When H_i defect in amorphous In-Ga-Sn oxide, cation ratio In:Ga:Sn = 1:1:1 is calculated with HSE06 (relaxed in HSE06) (remark: a learned potential made the glass; not checked against measurements; in r2SCAN it would probably ionise first at some sites), the std. dev. of the lowest single-hop energy barrier over sites, H migration among metal sites, charge state -1 is 0.27 eV.
When interstitial H in non-crystalline Sn-Zn oxide of metal ratio Sn:Zn = 1:1 is calculated with HISS (remark: a learned potential made the glass; not checked against measurements; only 5 of 18 sites gave a value; in r2SCAN it would probably ionise first at most sites; a larger cell would probably lower r2SCAN's barrier at some sites), the standard deviation over sites of the lowest single-hop barrier, charge -1, from H on metal to a hydroxyl is 0.25 eV.
We ran HISS on an O vacancy in amorphous In-Ga-Zn oxide (In:Ga:Zn = 2:1:1) (remark: a learned potential made the glass; not checked against measurements) and found that its site-to-site standard deviation of the minimum single-hop vacancy migration barrier, q = +2 is 0.26 eV.
We ran HISS on Cl on O's site in amorphous In-Ga-Zn oxide (In:Ga:Zn = 1:4:1) (remark: a learned potential made the glass; not checked against measurements; a lower hop is often missed; one hop doesn't show how mobile it is) and found that its site-to-site standard deviation of the lowest single-hop migration barrier of Cl in charge state +1 is 0.42 eV.
We ran HSE06 (relaxed in HSE06) on interstitial H in non-crystalline In-Sb oxide of metal ratio In:Sb = 5:1 (remark: a learned potential made the glass; not checked against measurements; only 4 of 12 sites gave a value; a larger cell would probably lower r2SCAN's barrier at most sites) and found that its standard deviation over sites of the lowest single-hop barrier, charge -1, from H on metal to a hydroxyl is 0.14 eV.
We ran DD-PBE0 on vacant O site in amorphous In–Y oxide (In:Y = 5:1) (remark: a learned potential made the glass; not checked against measurements; only 6 of 12 sites gave a value; in r2SCAN it would probably ionise first at most sites; a larger cell would probably lower r2SCAN's barrier at most sites) and found that its site-to-site standard deviation of the minimum single-hop vacancy migration barrier, q = 0 is 0.43 eV.
We ran r2SCAN meta-GGA on interstitial H in amorphous Sn-Zn oxide (Sn:Zn = 1:2) (remark: a learned potential made the glass; not checked against measurements; in r2SCAN it would probably ionise first at some sites) and found that its std. dev. of the lowest single-hop energy barrier over sites, H migration among metal sites, charge state -1 is 0.35 eV.
When interstitial Cl in non-crystalline In-Zn oxide of metal ratio In:Zn = 5:1 is calculated with DD-PBE0 (remark: a learned potential made the glass; not checked against measurements; a lower hop is often missed; one hop doesn't show how mobile it is), the site-to-site standard deviation of the lowest single-hop migration barrier of Cl in charge state -1 is 0.75 eV.
We ran HSE06 (relaxed in HSE06) on H_i defect in amorphous In-Sn-Zn oxide, cation ratio In:Sn:Zn = 1:1:1 (remark: a learned potential made the glass; not checked against measurements; in r2SCAN it would probably ionise first at some sites; a larger cell would probably lower r2SCAN's barrier at some sites) and found that its std. dev. of the lowest single-hop energy barrier over sites, H migration among metal sites, charge state -1 is 0.52 eV.
When interstitial F in amorphous In-Ga-Zn oxide (In:Ga:Zn = 3:1:2) is calculated with HSE06 (relaxed in HSE06) (remark: a learned potential made the glass; not checked against measurements; a lower hop is often missed; one hop doesn't show how mobile it is), the site-to-site standard deviation of the lowest single-hop migration barrier of F in charge state -1 is 0.46 eV.
When one F atom replacing one O atom in a-InGaZnO$_{4}$ is calculated with DD-PBE0 (remark: a learned potential made the glass; not checked against measurements; a lower hop is often missed; one hop doesn't show how mobile it is; the sites that gave a value needn't be typical), the site-to-site standard deviation of the lowest single-hop migration barrier of F in charge state +1 is 0.51 eV.
We ran HISS on interstitial H in non-crystalline In-Ta oxide of metal ratio In:Ta = 5:1 (remark: a learned potential made the glass; not checked against measurements; in r2SCAN it would probably ionise first at most sites) and found that its std. dev. of the lowest single-hop energy barrier over sites, H migration among metal sites, charge state -1 is 0.27 eV.
We ran HSE06 hybrid DFT on a single H trapped at an O vacancy in amorphous In–Mg–O with an In:Mg cation ratio of 5:1 (remark: a learned potential made the glass; not checked against measurements) and found that its standard deviation over sites of the lowest single-hop barrier, charge +1, from H on metal to a hydroxyl is 0.12 eV.
We ran HSE06 hybrid DFT on interstitial F in non-crystalline In-Zn oxide of metal ratio In:Zn = 1:1 (remark: a learned potential made the glass; not checked against measurements; a lower hop is often missed; one hop doesn't show how mobile it is) and found that its site-to-site standard deviation of the lowest single-hop migration barrier of F in charge state -1 is 0.43 eV.
We ran HISS on the F-for-O substitution in amorphous In-Ga oxide with 1 In to every 2 Ga (remark: a learned potential made the glass; not checked against measurements; a lower hop is often missed; one hop doesn't show how mobile it is; the sites that gave a value needn't be typical) and found that its site-to-site standard deviation of the lowest single-hop migration barrier of F in charge state +1 is 0.81 eV.
We ran HSE06 hybrid DFT on O_i defect in amorphous In-Ga-Zn oxide, cation ratio In:Ga:Zn = 5:1:3 (remark: a learned potential made the glass; not checked against measurements; it may sooner change its charge at most sites; a lower hop is often missed) and found that its standard deviation over sites of the lowest single-hop barrier (charge -2, the spare oxide ion moves on) is 0.20 eV and its standard deviation over sites of the lowest single-hop barrier (charge 0, the O-O bond passes to another pair of O) is 0.27 eV.
We ran r2SCAN meta-GGA on interstitial O in amorphous In-Ga oxide (In:Ga = 3:1) (remark: a learned potential made the glass; not checked against measurements; it may sooner change its charge at some sites; a lower hop is often missed) and found that its standard deviation over sites of the lowest single-hop barrier (charge -2, the spare oxide ion moves on) is 0.34 eV.
We ran HISS on O_i defect in amorphous In-Ga-Zn oxide, cation ratio In:Ga:Zn = 10:1:1 (remark: a learned potential made the glass; not checked against measurements; it may sooner change its charge at most sites; a lower hop is often missed) and found that its standard deviation over sites of the lowest single-hop barrier (charge -2, the spare oxide ion moves on) is 0.37 eV and its standard deviation over sites of the lowest single-hop barrier (charge 0, the O-O bond passes to another pair of O) is 0.37 eV.
When interstitial H in amorphous Ga-Sn oxide (Ga:Sn = 1:1) is calculated with r2SCAN meta-GGA (remark: a learned potential made the glass; not checked against measurements), the standard deviation over sites of the lowest single-hop barrier for proton transfer to another O, charge +1 is 0.22 eV.
When interstitial H in non-crystalline In-Ge oxide of metal ratio In:Ge = 5:1 is calculated with HSE06 (relaxed in HSE06) (remark: a learned potential made the glass; not checked against measurements; in r2SCAN it would probably ionise first at some sites), the std. dev. of the lowest single-hop energy barrier over sites, H migration among metal sites, charge state -1 is 0.30 eV.
We ran DD-PBE0 on V_O in a-In-Sn-Zn-O (In:Sn:Zn = 4:1:1) (remark: a learned potential made the glass; not checked against measurements; only 5 of 24 sites gave a value; in r2SCAN it would probably ionise first at most sites; a larger cell would probably lower r2SCAN's barrier at most sites) and found that its site-to-site standard deviation of the minimum single-hop vacancy migration barrier, q = 0 is 0.67 eV.